DFT results

β-trisilicon tetranitride (P6_3/m), substitutional In impurity at the Si site | r2SCAN meta-GGA | distance from the In atom to its nearest neighbour, N (charge 0) 2.00 Å | displacement of the In atom from the lattice site (charge 0) 0.12 Å | distance from the In atom to its nearest neighbour, N (charge -1) 2.00 Å | displacement of the In atom from the lattice site (charge -1) 0.10 Å | distance from the In atom to its nearest neighbour, N (charge -3) 2.19 Å | displacement of the In atom from the lattice site (charge -3) 1.90 Å